DFT results

Within HSE06, Ge substituting for P in KPO2F2 in Pnma (1 in 4) (remark: doubtful: two programs disagree under PBEsol) is found to have an energy of substitution of 5.19 eV.
Within r2SCAN+rVV10, Nb4GeSe8 in P-1 is found to have a lattice constant a of 3.491 angstrom, a unit-cell parameter b of 6.029 angstrom and a lattice constant c of 13.80 angstrom.
Within r2SCAN+D3(BJ)-ATM, Ag substituting for Hg (next to 4 S) in HgZn3S3Se in P3m1 (12.5% Ag) (remark: doubtful: the moment doesn't fit the electron count, so bands are partly filled on this k-mesh) is found to have a M_tot per cell of 0.556 μ_B and a maximum atom-resolved spin moment of 0.086 μ_B.
Within HISS, SnCaBa in Pnma is found to have a calculated smallest direct gap of 0.750 eV.
Within SG4, a thin film exposing the (010) face of In3Rh2Ir (thickness ≈ 13 Å, indexed as {110} in the underlying cubic cell, Ga substituted for the outermost In) is found to have a DOS near EF (about ±0.2 eV) of 0.570 states/eV per atom.
Within HSE06, Ni substituting for Ag (5-fold site) in Sr2PdAg3Sb4 in P-4m2 (16.7% Ni) is found to have a DOS near EF (about ±0.4 eV) of 0.323 states/eV per atom.
a (010)-oriented InCdAgS3 surface in Cm (film thickness 4.1 Å) was studied in HSE06, where its ionization energy equals 6.30 eV.
Within PET-OMAD-S (machine-learned potential), Zr4Mg5 in I4/mmm is found to have an E_f of 0.03 eV atom⁻¹.
Within r2SCAN, a hafnium substitutional on chromium in rock-salt chromium mononitride in Fm-3m (dopant: Hf, 25%) (remark: not the ground state) is found to have a DOS near EF (about ±0.4 eV) of 0.204 states/eV per atom, a spin polarisation near the Fermi level of 13.87 %, a M_tot per cell of 8.729 μ_B and a maximum atom-resolved spin moment of 2.647 μ_B.
Neutral vanadium on the tungsten site (8-fold site) in W3V4 in I4/mmm (35-atom supercell, V-rich conditions) was studied in PBEsol, where its E_f equals 0.05 eV.
Within r2SCAN, a (110)-oriented PdPt4Fe5 surface in P4/mmm (film thickness 3.8 Å) (remark: doubtful) is found to have a spin polarisation near the Fermi level of -62.69 %.
Within LDA, the (110) surface of FeZn in P4/mmm (7.1 Å film) is found to have a magnetization M of 1.22 μ_B/atom.
A two-dimensional (2D) nanosheet of ordered SnS1.5Te0.5 in C2/m (2 layers thick) was studied in rev-vdW-DF2, where its ionization energy equals 6.15 eV.
Within r2SCAN+rVV10, a selenium substitutional on sulfur (next to 1 Ga and 3 Rh) in GaRh5S8 in F222 (site fraction 1/16) is found to have an energy of substitution of 0.47 eV.
A neutral silicon vacancy in Y3Si2 in P4/mbm (30-atom supercell, Y-rich conditions) was studied in r2SCAN, where its E_f equals 0.65 eV.
Within r2SCAN+D3(BJ), a neutral oxygen vacancy (site 2 of 3) in Nb2SnBaO8 in P-1 (relative to the pure elements, supercell of 36 atoms) (remark: doubtful: it includes the strain energy of another functional's geometry) is found to have an E_f of 5.84 eV.